| Compound | Space group | System | Functional | Result |
|---|---|---|---|---|
| TaRhCoPt | Pmmm | +1% uniaxial strain along [001] | DFT (PBEsol) | volume 13.8 Å³ per atom |
| Cr5Ru3 | Cmmm | on the lattice of Cr5Fe3 | MACE-MPA-0 (machine-learned potential) | incompressibility 322 GPa |
| Co3Sn4 | R-3m | - | HSE06 hybrid DFT | volume 17.0 Å³ per atom |
| V5ZnC2 | Immm | - | DFT (PBEsol) | density of electronic states g(E) within roughly 0.2 eV on either side of the Fermi level 0.556 states/eV per atom; modulus of rigidity (Hill average) 100.2 GPa; isotropic Young's modulus in the Voigt–Reuss–Hill (VRH) scheme 261.9 GPa; Poisson's ratio (Hill) 0.307; aggregate compressional wave velocity VP 7.470 km s⁻¹; polycrystalline transverse sound velocity 3.941 km s⁻¹ |